diamond cubic Si, neutral Cu interstitial defect (Cuᵢ), 54-site supercell, all Δμ = 0 relative to the elemental phases / revPBE / formation enthalpy: 1.5 eV
InAlBAs3 in P3m1, Cd substituting for In, 1 in 4 / rev-vdW-DF2 (remark: doubtful: it includes the strain energy of another functional's geometry) / substitutional energy: 0.3 eV
WV₃O₈ in Pmm2, N incorporated on the O sublattice (N_{O}) (site 5 of 6), doped with 12.5% nitrogen / DFT-PBEsol (remark: doubtful: it relaxed to a cell whose proportions differ from the given one's by over 8%) / average DOS within approximately ±0.4 eV of the Fermi level: 0.478 states/eV per atom / spin polarization near the Fermi level: 10.84 % / net magnetic moment of the simulation cell (spin only): 1.182 Bohr magnetons / maximum local spin moment: 0.788 Bohr magnetons
MgSiO₃ in C2/m / revPBE / conduction-band effective mass: 0.38 m0
Fe₄Ni in I4/m / MACE-MPA-0 (machine-learned potential) / heat of formation: 0.0 eV atom⁻¹
PtNiAl₂ in Pmmm, (110) facet, slab thickness = 6.4 Å / DFT-PBE / calculated band gap: 0.0 eV
ThCr2Si2-type SrCo₂P₂ in I4/mmm / DFT-PBE / average DOS within approximately ±0.2 eV of the Fermi level: 0.653 states/eV per atom / spin polarization near the Fermi level: 34.25 % / maximum local spin moment: 0.356 Bohr magnetons
ScInN₂ in C2/m, C incorporated on the N sublattice (C_{N}) (next to 2 In and 4 Sc), substituted fraction x = 1/16 / DFT-PBEsol / length of lattice vector a: 10.72 Å / lattice parameter b: 3.250 Å / cell length c: 5.561 Å / mean dopant–neighbour distance over the 6 closest atoms: 2.291 Å / volume change per atom: 0.659 %
In₈I₅Cl₃, 2D form / vdW-DF-cx (remark: doubtful) / CBM depth below vacuum: 2.9 eV
ScGa2AlN4 in P-42m, C substituting for N, 25% C / DFT (LDA) / net magnetic moment of the simulation cell (spin only): 1 Bohr magnetons / maximum local spin moment: 0.645 Bohr magnetons
GaInAs₂ in P3m1, Zn incorporated on the In sublattice (Zn_{In}) (site 1 of 2), substituted fraction x = 1/8 / DFT-PBE (remark: doubtful: it includes the strain energy of another functional's geometry) / substitutional energy: 0.3 eV
Zr4TiN5 in R-3m, S substituting for N (site 2 of 3), 20% S / DFT-PBEsol / average DOS within approximately ±0.4 eV of the Fermi level: 0.415 states/eV per atom